| Crystal | Space group | Functional | Plasma frequency ω_p [eV] | √⟨v_F²⟩ [×10⁵ m/s] | Electrical resistivity times electron MFP [×10⁻¹⁶ Ω m²] | min. plasma freq. [eV] | Highest plasma frequency ω_p in any direction [eV] | ρ_0λ along the best axis [×10⁻¹⁶ Ω m²] |
|---|---|---|---|---|---|---|---|---|
| triuranium disilicide | P4/mbm | DFT (r2SCAN) | 1.40 | 1.18 | 33.4 | 1.33 | 1.44 | 32.2 |
| Ca2YCu4Ge4 (calcium yttrium copper germanide) | Immm | DFT (r2SCAN) | 3.74 | 4.87 | 18.5 | 2.99 | 4.20 | 15.0 |
| Pt9AuAl2 intermetallic | P4/mmm | DFT (r2SCAN) | 4.63 | 3.88 | 9.85 | 3.26 | 5.18 | 7.97 |
| HfNb2Mn intermetallic | Immm | DFT (r2SCAN) | 5.00 | 4.78 | 10.0 | 4.24 | 5.75 | 7.50 |
| RhPd3Cu12 intermetallic | P4/mmm | DFT (r2SCAN) | 5.60 | 5.76 | 9.95 | 5.47 | 5.67 | 9.84 |
| Ta6CrFe5 intermetallic | Cmmm | DFT (r2SCAN) | 3.79 | 3.69 | 13.9 | 3.58 | 3.94 | 13.2 |
| La5Pd2Al intermetallic | I4/mcm | DFT (r2SCAN) | 1.68 | 2.30 | 44.8 | 1.55 | 1.74 | 43.3 |
| Ag3SeS | C2/m | DFT (r2SCAN) | 2.61 | 4.14 | 31.9 | 1.07 | 4.04 | 13.9 |